First-principles data

AlN (000-1) surface, H-covered, reaction InCH3(g) + H* → InH(CH3)* (insertion in a surface bond) at a surface N atom, θ(H) = 3/4 of atop sites, 1.00 nm² surface cell by r²SCAN+rVV10 → d_In–N (newly formed bond, final state) 2.29 Å, d_In–H (newly formed bond, final state) 1.75 Å